[ωB97M-V/C-PCM//B3LYP-D4] Si-N bond breaking by HF(aq) in SiCN modeled as a SiF3-N(CH3)2 cluster, 1 M etchant, 3 more waters treated explicitly, associative channel (remark: this method missed its lab check): G(reactant complex) − G(separated reactants) at 25 °C = 36.0 kJ/mol, ΔG‡(TS1) vs. separated reactants (Si–F formation + H transfer, 25 °C) = 52.9 kJ/mol, G(first intermediate, adduct) − G(separated reactants) at 25 °C = 28.0 kJ/mol, ΔG(IM2) relative to isolated reactants (adduct, T = 25 °C) = -62.6 kJ/mol, Gibbs energy of the third activated complex (Si-O bond forming) minus the summed Gibbs energies of the individual reactants at 25 °C = -50.3 kJ/mol, Gibbs energy ΔG at 25 °C of the third intermediate (an adduct) referenced to infinitely separated reactants = -78.4 kJ/mol